With dielectric-dependent PBE0, we obtain for a-Si₀.₆Y₀.₄O₁.₅₄N₀.₁₇ in contact with 4H-SiC (remark: a learned potential made the glass) a calculated gate dielectric bandgap of 6.84 eV.